With rev-vdW-DF2, we obtain for CHCC(C)CC on the (10-11) surface of ruthenium a d_min(C–Ru), adsorbate C to surface Ru of 1.95 Å, a max. C-C bond length (adsorbate) of 1.46 Å and a C–H bond length in the adsorbate of 1.09 Å.
Calculations on the reaction O-H* + HfCl4 → O-HfCl3* + HCl at a full inhibitor layer of (dimethylamino)trimethylsilane (bound by SiMe3(NMe2) + H* → SiC3H9* + C2H7N; 2.7 per nm²) on amorphous MoO3, OH coverage 4.1 nm⁻² (native MoOx model) (surface cell area 1.46 nm², p = 10 Pa) with transition-state theory on HSE06-D3(BJ)//r²SCAN+rVV10 (remark: not checked against measurements; a surface atom is drawn up, over an unknown barrier; from a constrained structure, not a true saddle; one patch of a glass that a learned potential made; the products lie above the transition state; with estimated vibrations) yield a log10(net TOF / s⁻¹) at 150 °C, without competing reactions of 2.0, a log10(net TOF / s⁻¹) at 250 °C, without competing reactions of 2.1 and a log10(net TOF / s⁻¹) at 350 °C, without competing reactions of 2.1.
Calculations on PF3 adsorbed on the Al/Rh termination of RhAl(110) with detailed balance with unit sticking on r²SCAN+rVV10//rev-vdW-DF2 (remark: the same calculation in rev-vdW-DF2 missed its lab check on binding energies) yield a log10 k_des (s⁻¹) at 200 °C of -5.3, a log10 k_des (s⁻¹) at 300 °C of -1.6 and a log10 k_des (s⁻¹) at 400 °C of 1.1.
With DFT (r2SCAN), we obtain for an O atom (bonded to 1 In and 3 Zn; 2.89 Å from the defect) at an O vacancy (charge 0; the missing O was bonded to 1 In and 2 Zn; nearest metals Zn at 1.4 Å, In at 1.7 Å, Zn at 1.8 Å, In at 3.2 Å and Zn at 3.5 Å) in a-InGaZnO4 (cooling rate 270 K/ps) (remark: such values missed their lab check; a learned potential made the glass; the structure isn't a minimum in HSE06) a ¹⁷O quadrupole coupling constant (C_Q) of 2.17 MHz and a quadrupolar asymmetry parameter ηQ of 0.74.
Calculations on Mn replacing Si at the (011) twin boundary of C54-type TiSi2 (0.88 solute atoms per nm², with a the shortest axis and c the longest) with DFT (LDA) (remark: the functionals differ on the solute's moment) yield a local magnetic moment on the Mn solute of 1.44 μB.
With r²SCAN+rVV10//rev-vdW-DF2, we obtain for the reaction Ta(CH3)* + H* → Ta* + CH4* on N-terminated ε-TaN(10-11) (remark: this method puts whole depositions too far uphill) a ΔrE for separately adsorbed species of 1.44 eV.
With ωB97M-V//ωB97X-D3(BJ), we obtain for the gas-phase ion-pair formation e⁻ + Si(NMe2)(OMe) → Si(NMe2)⁺ + OCH3⁻ + e⁻ (remark: not checked against measurements) a 0 K thermochemical threshold energy of 9.38 eV.
Calculations on SF6 adsorbed on the hydroxylated monoclinic HfO2 (-111) surface (2.3 terminal OH/nm² and 2.3 bridging OH/nm²) (molecularly adsorbed at 0.76 per nm²) with ωB97M-V//r²SCAN+rVV10 (remark: not checked against measurements) yield an Ead (negative values indicate attraction to the surface) of -0.44 eV.
With DD-PBE0, we obtain for Cl_i defect in amorphous In-Ga-Zn oxide, cation ratio In:Ga:Zn = 1:3:2 (site that at charge -1 holds Cl as chloride bridging one Ga cation at 2.39 Å and two Zn cations at 2.49 and 2.64 Å, Fermi energy at the conduction band bottom, half of one Cl2 molecule as reference) (remark: a learned potential made the glass; not checked against measurements; one site in one model) a charged-state formation energy (q = -1) of -1.56 eV.
Calculations on the elementary step CH2NC* → CH2* + CN* on the Mo/N termination of β-Mo2N(001) with rev-vdW-DF2 (remark: not checked against measurements; the program warned about an electronic state) yield a ΔrE for separately adsorbed species of -0.35 eV.
With transition-state theory on r²SCAN+rVV10, we obtain for MoCl5 adsorbed on clean (0001) facet of Co (surface cell area 0.84 nm², p = 10 Pa) (remark: the adsorbed molecule has a nearly broken bond) a log10(equilibrium coverage) of the molecularly adsorbed species at 250 °C, as a fraction of sites and with reactions neglected of 0.0.
With r²SCAN ΔSCF on r²SCAN+rVV10 geometries, we obtain for an O atom (bonded to H and C, and to 2 Mo of the surface) of intact adsorbed EtOH on uncovered (110) face of molybdenum (surface concentration Γ = 0.89 nm⁻²) an EB(O 1s) (EF = 0, calibrated to one experimental line) of 533.80 eV.
With r²SCAN+rVV10//rev-vdW-DF2, we obtain for cleavage of SiCl3CH3* into CH3* and SiCl3* on MnP-type RhSi(011) terminated by Si (axis convention b < a < c) (remark: the same calculation in rev-vdW-DF2 missed its lab check; a structure isn't fully relaxed) a forward activation barrier from the adsorbed reactant of 1.98 eV and a transition-state level on the energy profile, with the gas-phase reactant as zero of 1.44 eV.
With rev-vdW-DF2, we obtain for the reaction N2H4* + Cl* → NH2NH* + HCl* on Rh(111) (remark: this method missed its lab check) a ΔE‡ from the separately adsorbed reactants of 1.49 eV.
With ωB97M-V//ωB97X-D3(BJ), we obtain for the gas-phase dissociation Rh(EtCp)(C2H4)⁺ → Rh(EtCp)⁺ + C2H4 (remark: not checked against measurements) a dissociation energy D_0 of 1.61 eV.
Calculations on the reaction HfCpCl3 → Hf(C5H5)Cl2* + Cl* (HfCpCl3 = trichloro(cyclopentadienyl)hafnium) at a full inhibitor layer of acetic acid (bound by AcOH → C2H3O2* + ½ H2; 7.4 per nm²), less one molecule per cell, on clean (110) facet of W (surface cell area 1.48 nm²) with rev-vdW-DF2//r²SCAN+rVV10 (remark: not checked against measurements; its electronic state is in doubt; the inhibitors move aside, over an unknown barrier) yield an ETS − E(separated reactants) of 2.22 eV and a barrier height measured from the adsorbed state of 2.57 eV.
Calculations on a free-standing (100) film of 6 cation layers cut from polar orthorhombic (Pca21) Hf0.5Zr0.5O2 (polar axis c, Hf and Zr in alternate planes, with 1 × (O replaced by 2 Cl) on each face per 26 Å² cell) with r²SCAN+rVV10 (remark: not checked against measurements) yield a cation-plane spacing d(1–2), numbered inwards from the face at the positive end of the polarisation of 2.577 Å, a cation-plane spacing d(2–3), numbered inwards from the face at the positive end of the polarisation of 2.620 Å, a cation-plane spacing d(3–4), numbered inwards from the face at the positive end of the polarisation of 2.618 Å, a cation-plane spacing d(4–5), numbered inwards from the face at the positive end of the polarisation of 2.621 Å and a cation-plane spacing d(5–6), numbered inwards from the face at the positive end of the polarisation of 2.589 Å.
Calculations on gaseous SiH3(OiPr) (name: isopropoxysilane) with ωB97X-D3(BJ) yield a silicon–hydrogen distance (centre to ligand) of 1.490 Å, a Si–O interatomic distance of 1.643 Å, a smallest H–Si–H bond angle of 108 °, a largest H–Si–H bond angle of 110 °, a smallest H–Si–O valence angle of 107 ° and a largest H–Si–O bond angle of 112 °.
Calculations on slip by 1/3[2-1-10] on the (0001) plane in hexagonal ZnO (zinc monoxide) (P63mc) (slip between the widely spaced atomic planes (shuffle)) with HSE06 on r²SCAN geometries (remark: not checked against measurements) yield an unstable SFE with out-of-plane relaxation only of 1226 mJ/m².
With DD-r²SCAN, we obtain for a native Si interstitial in 4H-carborundum (P63mc) (spin magnetic moments of 1 and 0 μB in charge states +3 and +2, respectively) (remark: one charge is never the lowest (negative U); such barriers missed their lab check, and real ones can be far lower) a hole capture barrier Eb (classical, CCD, initial charge state q = +2) of 0.27 eV and a Marcus barrier for valence-band hole capture by the +2 charge state of 0.30 eV.
Calculations on an interstitial Si atom in rhombohedral yttrium oxide fluoride with DFT (r2SCAN) (remark: the guest may have taken a host atom's site) yield a minimum Si–O interatomic distance in charge state +4 of 1.63 Å.
Calculations on the gas-phase reaction P(nPr)3 → P(nPr)2 + nPr with a collision-limit estimate on CCSD(T)//PBE0-D3(BJ) (remark: not checked against measurements) yield an upper-bound log10 k(p→∞) at 200 °C, with k in s⁻¹ of -12.1, an upper-bound log10 k(p→∞) at 300 °C, with k in s⁻¹ of -6.4 and an upper-bound log10 k(p→∞) at 400 °C, with k in s⁻¹ of -2.3.
With scalar-relativistic r²SCAN, we obtain for the technetium–lanthanum neutral-atom pair in isolation (lowest-energy spin-unrestricted solution found) a net unpaired electron count at an internuclear distance of 0.35 Å of 0.00, a net unpaired electron count at an internuclear distance of 0.4 Å of 0.00, a net unpaired electron count at an internuclear distance of 0.45 Å of 0.00, a net unpaired electron count at an internuclear distance of 0.5 Å of 0.00, a net unpaired electron count at an internuclear distance of 0.6 Å of 6 and a net unpaired electron count at an internuclear distance of 0.8 Å of 2.
With RPBE//rev-vdW-DF2, we obtain for HCl surface species on an WSi2(112) slab (tetragonal, Si-terminated) (remark: the same calculation in rev-vdW-DF2 missed its lab check) an adsorption energy, with more negative values meaning stronger binding of 0.02 eV.